Q: What does r2SCAN+rVV10//rev-vdW-DF2 give for a (10-12) slab of niobium disilicide (NbSi2) (P6422, hexagonal) (outer planes as cut: Si2/Si/NbSi/Nb at depths of 0.0/0.5/0.9/1.3 Å) (remark: not checked against measurements)?
A: The surface energy (at mid-range chemical potentials) is 2.23 J/m².

Q: What does transition-state theory on rev-vdW-DF2//r2SCAN+rVV10 give for the reaction O-[C3H9Si]* + Mo(NtBu)2(NMe2)2 → O-Mo(NtBu)2(NMe2)* + [C3H9Si]NMe2 (Mo(NtBu)2(NMe2)2 = bis(tert-butylimido)bis(dimethylamido)molybdenum) at a full inhibitor layer of (dimethylamino)trimethylsilane (bound by SiMe3(NMe2) + H* → SiC3H9* + C2H7N; 2.8 per nm²) on amorphous SiO2 surface bearing 4.1 OH groups per nm² (lateral cell area 1.45 nm², under 10 Pa of gas) (remark: not checked against measurements; from a constrained structure, not a true saddle; one patch of a glass that a learned potential made; the slab has a lower form; with estimated vibrations)?
A: The log10 of the net rate per site in s⁻¹, ignoring competing reactions (150 °C) is -32.7, the log10 of the net rate per site in s⁻¹, ignoring competing reactions (250 °C) is -28.0 and the log10 of the net rate per site in s⁻¹, ignoring competing reactions (350 °C) is -24.8.